compound; symmetry; case; measured; functional; remark; result
Fe3Co2; I4/mmm; (001)-oriented surface, 7.0 Å film; -; PBEsol; -; surface energy 2.98 J/m²
gallium mononitride (GaN); Cmc2_1; Eu substituting for Ga (Eu_Ga), under -1.2% of biaxial strain in the (11-20) plane, 25% Eu; undoped GaN (P63mc): band gap 3.39 eV (bulk); HSE06; -; "theoretical widest gap near the Fermi level 1.746 eV; theoretical gap between filled and empty levels 1.746 eV; net spin moment of the cell 6 μB; largest spin moment on one atom 5.935 μB"
InGaZnO4; R3m; Ge substituting for Ga, 1 in 4; -; r2SCAN; -; "lattice constant a 3.330 Å; lattice constant c 25.76 Å; mean distance from the doped site to its 5 nearest neighbours 1.872 Å; change in volume per atom 1.193 %"
YbZrSi2; Amm2; -; -; MACE-MPA-0 (machine-learned potential); -; volume 19.6 Å³ per atom
IrCoSi4; R-3m; neutral Si vacancy (10-fold site), 24-atom cell; -; PBEsol; -; density of states within about 0.4 eV of the Fermi level 0.437 states/eV per atom
Hf3Ge2; P4/mbm; -; -; PBEsol; -; density of states within about 0.4 eV of the Fermi level 0.625 states/eV per atom
ordered Cs0.5Li0.5Br; P4/nmm; -; -; r2SCAN; -; "elastic constant C44 4.08 GPa; Poisson's ratio (Hill average) 0.317"
WC-type NbN; P-6m2; (11-20) surface, 8.9 Å film; -; PBE; -; surface energy 2.88 J/m²
molybdenite (moly disulfide); P6_3/mmc; P substituting for S (P_S), under +1.5% of biaxial strain in the (0001) plane, 1 in 16; -; LDA; doubtful: it includes the strain energy of another functional's geometry; substitution energy 1.71 eV
ordered Mg3As1.5P0.5; R-3m; -; -; PBE; -; electron effective mass 0.10 electron masses
In2Ga4Se3S3; Cm; freestanding sheet, 1 layer; -; HSE06@PBE; -; theoretical smallest direct gap 2.858 eV
WTa2Al9; Fmmm; -; -; PBE; -; density of states within about 0.4 eV of the Fermi level 0.284 states/eV per atom
zinc silicon nitride (ZnSiN2); P3m1; -; -; PET-MAD-S 1.6 (machine-learned potential); -; volume 10.4 Å³ per atom
BaHfCCl; R3m; Sr substituting for Ba (Sr_Ba), 25% Sr; -; PBE; -; density of states within about 0.4 eV of the Fermi level 0.381 states/eV per atom
karrooite (MgTi2O5); Cmcm; neutral Mg vacancy, 48-atom cell; -; PBE; -; "mean outward shift of the defect site's first shell of neighbours 0.091 Å; largest shift of a host atom 0.162 Å"
ordered Sn0.5Ge0.5O2; Cmmm; -; -; HSE06@PBE; -; theoretical band gap 2.80 eV